| Formula | Symmetry | Method | Remark | Result |
|---|---|---|---|---|
| orthorhombic β-lithium aluminate | - | r2SCAN, static, by perturbation theory | - | powder d_eff in the static limit 0.52 pm/V; static second-harmonic d coefficient for like polarizations in the most favorable direction 1.22 pm/V |
| lithium molybdate (Li2MoO4) | No. 31 | DFT-r2SCAN | - | clamped-ion permittivity ε_∞ computed with the r2SCAN functional 2.83 |
| Y6Th9P16 | No. 166 | DFT-r2SCAN | - | energy above the convex hull of competing phases 49 meV per atom; total density of states (TDOS) at E_F 0.29 per eV per atom |
| K2BeZnAs2 | No. 59 | r2SCAN+rVV10 | without LO-TO splitting | highest Γ-point phonon frequency 548 cm-1 |
| barium hafnium sulfide (BaHfS3) | No. 140 | DFT-HSE06 | - | calculated direct gap E_g^dir 2.08 eV |
| Li3YBr4Cl2 | No. 5 | r2SCAN+rVV10 | - | mean atomic volume 24.2 A^3/atom |
| barium carbonate (BaCO3) | No. 160 | DFT-HSE06 | - | calculated E_gap 6.54 eV |
| SrRh2Ga2 | No. 139 | DFT-r2SCAN | - | volumetric mass density 7.47 g/cc; energy above the convex hull of competing phases -49 meV per atom; cohesive energy of the solid 4.43 eV per atom; total density of states (TDOS) at E_F 0.25 per eV per atom |
| GdIr2Si2 | P4/nmm | DFT-r2SCAN | - | calculated E_gap 0.00 eV |
| NbI4Br | Pmmn | a symmetry test for polarity (on r2SCAN+rVV10's structure) | - | intrinsic coercive electric field E_c 0.0 MV/cm |
| Na2Ca5O5 | No. 139 | DFT-r2SCAN | - | magnetic moment per atom 0.00 μB per atom |
| η-Cu2In | No. 194 | r2SCAN+rVV10, from the optical spectrum | - | intraband plasma energy ħω_p 7.65 eV |